DFT results

rigid-ion Morse (force field) predicts that wurtzite ZnO in P6$_3$mc (+2.4% (10$\bar{1}$0) biaxial strain) has a lowest optical phonon at the zone centre (negative if imaginary) of 102.5 cm⁻¹.

r²SCAN+SOC predicts that Sc$_2$Au$_3$Zn in P$\bar{3}$m1 has a calculated band gap of 0.00 eV.

evGW0@PBEsol gives In$_2$AlN$_3$ in I$\bar{4}$m2 (-0.75% (001) biaxial strain) a calculated smallest direct gap of 1.214 eV.

r2SCAN predicts that Ge$_3$N$_2$O$_3$ in Cmcm (remark: doubtful) has a hole mass (harmonic mean over directions) of 0.878 m_e.

vdW-DF-cx gives Si$_4$C$_3$Ge in I$\bar{4}$2m a formation energy of 0.12 eV/atom.

r2SCAN gives Sr$_2$CN$_2$BrI in Cm an electron effective mass of 0.43 m_e.

r²SCAN0 predicts that BeCN$_2$ in I$\bar{4}$2d (at p = 12 GPa) has a calculated band gap of 6.57 eV.

PBEsol gives W$_2$ZrTiN$_4$ in P3m1 a lowest optical phonon at the zone centre (negative if imaginary) of 64.98 cm⁻¹, a resistivity from phonons at 300 K (in the basal plane) of 42.16 μΩ cm, a resistivity from phonons at 300 K (along c) of 212.0 μΩ cm, an electron-phonon coupling constant λ of 0.811 and an electrons' mean free path at 300 K of 2.569 nm.